{"compound": "tetragonal silver thioarsenate", "space_group": "I4̄2m, No. 121", "system": "S-site Bi (BiS), 1 of 32 replaced", "method": "r2SCAN+D3(BJ)", "theoretical widest band gap in the vicinity of the Fermi level [eV]": 0.381, "theoretical E_gap (HOMO-LUMO) [eV]": 0.381}
{"compound": "orthorhombic N₃NbZr₃", "space_group": "Cmcm, No. 63", "system": "(1 1 0) face, 12.6 Å slab", "method": "DFT-PBEsol", "surface formation energy [J/m^2]": 3.07}
{"compound": "S₃TeW₂", "system": "two-dimensional structure", "method": "HSE06+SOC", "remark": "doubtful", "electron affinity χ [eV]": 4.12}
{"compound": "tetragonal Mg₂SeTe", "space_group": "I4̄2d, No. 122", "system": "(1 1 0) face, 4.4 Å slab", "method": "r2SCAN+D4", "ionisation energy [eV]": 6.41}
{"compound": "tetragonal SeSi₂TeZr₂", "space_group": "P4mm, No. 99", "method": "DFT-PBEsol", "elastic tensor component C44 [GPa]": 70.98, "isotropic Poisson ratio (VRH)": 0.202, "aggregate compressional wave velocity V_P [km s⁻¹]": 5.365, "polycrystalline transverse sound velocity [km s⁻¹]": 3.279, "Θ_D (elastic) [K]": 400.2}
{"compound": "orthorhombic Ba₃Pb₅", "space_group": "Cmcm, No. 63", "system": "(1 0 0) face, 11.1 Å slab", "method": "DFT (r2SCAN)", "density of electronic states g(E) within roughly 0.2 eV on either side of the Fermi level [states/eV per atom]": 0.508}
{"compound": "cubic cadmium polonide", "space_group": "F4̄3m, No. 216", "system": "neutral antisite Cd on the Po sublattice (CdPo), 32-site supercell", "method": "hybrid DFT (HSE06)", "remark": "doubtful", "total spin magnetic moment of the cell [μB]": 0.000}
{"compound": "orthorhombic Ag₂CdS₄Si", "space_group": "Pmn2₁, No. 31", "method": "rSCAN", "remark": "doubtful: it includes the strain energy of another functional's geometry", "formation enthalpy [eV/atom]": -0.58}
{"compound": "orthorhombic Ge₃S₂Se", "space_group": "Ima2, No. 46", "method": "OFR2", "density of electronic states g(E) within roughly 0.4 eV on either side of the Fermi level [states/eV per atom]": 0.085}
{"compound": "tetragonal CdMgS₂", "space_group": "P4̄m2, No. 115", "system": "(1 0 0) face, 6.1 Å slab", "method": "DFT (r2SCAN)", "electron affinity χ [eV]": 3.49}
{"compound": "monoclinic Cl₆Pb₂Pd", "space_group": "P2₁/c, No. 14", "system": "(0 0 1) face, 12.1 Å slab", "method": "r2SCAN+rVV10", "ionisation energy [eV]": 6.61}
{"compound": "tetragonal BaGe₂MgPt", "space_group": "I4̄m2, No. 119", "system": "(1 0 0) face, 8.8 Å slab", "method": "hybrid DFT (HSE06)", "density of electronic states g(E) within roughly 0.2 eV on either side of the Fermi level [states/eV per atom]": 0.388}
{"compound": "tetragonal Au₂Y₃Zn", "space_group": "P4/mmm, No. 123", "system": "(1 1 0) face, 7.5 Å slab", "method": "HSEsol", "remark": "doubtful: it includes the strain energy of another functional's geometry", "surface formation energy [J/m^2]": 1.21}
{"compound": "TiPtSi", "space_group": "Pnma", "system": "neutral Li interstitial, 24-atom cell", "method": "DFT-PBEsol", "theoretical E_gap (HOMO-LUMO) [eV]": 0.000}
{"compound": "tetragonal Mn₃Pd₄Zn", "space_group": "I4/mmm, No. 139", "system": "Zn-site Ga (GaZn), 1 of 4 replaced", "method": "DFT (r2SCAN)", "cell parameter a [Å]": 4.077, "cell length c [Å]": 14.10, "average distance from the dopant site to its 12 nearest neighbors [Å]": 2.741, "change in average atomic volume [%]": 0.114}
{"compound": "V5GaB2", "space_group": "I4/mcm", "system": "neutral H interstitial, 32-atom cell, from the pure elements", "method": "BLYP", "remark": "doubtful: it includes the strain energy of another functional's geometry", "energy of formation [eV]": -0.85}
{"compound": "BaSrIn", "space_group": "F-43m", "system": "(110) surface, 5.8 Å film", "method": "DFT-PBEsol", "work function Φ [eV]": 2.59}
{"compound": "Mg4Ni3Cu", "space_group": "C2/m", "method": "DFT-PBEsol", "density of electronic states g(E) within roughly 0.4 eV on either side of the Fermi level [states/eV per atom]": 0.501}
{"compound": "Bi₂InSbTe₆", "system": "(010)-cut slab, slab thickness of about 10 Å, indexed in the ordered cell, Sb atoms nearest the surface replaced with Sc", "method": "hybrid DFT (HSE06)", "theoretical bandgap energy [eV]": 0.00}
{"compound": "rhombohedral Bi₂Se₂Te", "space_group": "R3m, No. 160", "system": "two-dimensional structure, 3 layers thick", "method": "HSE06+D3", "⟨d_NN⟩ [Å]": 2.961, "geometric thickness (center to center of the outermost atoms) [Å]": 27.12, "average layer-to-layer distance [Å]": 10.03}
{"compound": "orthorhombic BiO₂SeY", "space_group": "Cmcm, No. 63", "method": "DFT (r2SCAN)", "mean atomic volume [Å³ per atom]": 18.0}
{"compound": "monoclinic BaCu₂Ge", "space_group": "C2/m, No. 12", "method": "r2SCAN+SOC", "density of electronic states g(E) within roughly 0.4 eV on either side of the Fermi level [states/eV per atom]": 0.386}
{"compound": "cubic Cs₂H₆IrK", "space_group": "Fm3̄m, No. 225", "system": "(1 1 0) face, 6.2 Å slab", "method": "DFT-PBEsol", "ionisation energy [eV]": 3.10}
{"compound": "cubic titanium(IV) sulfide", "space_group": "Fd3̄m, No. 227", "method": "hybrid DFT (HSE06)", "theoretical E_gap (HOMO-LUMO) [eV]": 0.016}